Calculated properties

Fe₄CoPt₃B₄ (No. 38); SOGGA; density of states within about 0.4 eV of the Fermi level 0.701 states/eV per atom; spin polarisation near the Fermi level -42.43 %; largest spin moment on one atom 2.661 μB
ZnSe (No. 160), biaxially strained by +1.5% in the (0001) plane; Stillinger-Weber (force field); energy relative to the unstrained cell 3.655 meV/atom; mean in-plane stress, positive in tension 1.753 GPa